DFT results

| Crystal | Symmetry | Case | Theory | Bond length H-C (the shortest at the defect) [Å] | Mean distance from C to 3 C neighbours (for the defect's C) [Å] |
|---|---|---|---|---|---|
| 4H-SiC | P63mc | C on Si's site next to interstitial H, 4H polytype, charge 0, Cs symmetry | HSE06 at r²SCAN's lattice | 1.096 | 1.571 |